DFT results

[DFT-r2SCAN] rhombohedral B1 La2 Pd6(0001) surface (R-3m), d_slab = 15.4 Å: calculated band gap = 0.00 eV
[DFT-r2SCAN] tetragonal Pd1 S1(101) surface (P42/mmc), d_slab = 6.0 Å: surface energy = 0.70 J/m2